Calculated properties

Q: What does r²SCAN+rVV10 give for a surface Ir atom (bonded to 9 Ir, and to Cl of the adsorbate; 0.1 Å above the adsorbate-free surface's top heavy atom; one of 2 alike) beside intact adsorbed HfCl4 on clean Ir(111) (coverage 0.98 × 10¹⁴ cm⁻²)?
A: The smallest bond length d(Ir–Ir) is 2.70 Å, the longest Ir–Ir bond is 2.78 Å and the iridium–chlorine bond distance to the adsorbate is 2.46 Å.